Task: estimate the RPBE result for 6-atom palladium cluster on the (0001) surface of titanium (lowest-lying isomer found, unreacted with the support) (remark: the same calculation in r2SCAN+rVV10 missed its lab check; a larger cell may hold a lower, longer shape; the slab's magnetism may be an artefact).
Answer: energy required to detach a single atom from the cluster onto the bare surface as an isolated adatom 0.10 eV and E_4 + E_2 − E_N (adsorbed clusters, N the total number of atoms) 0.14 eV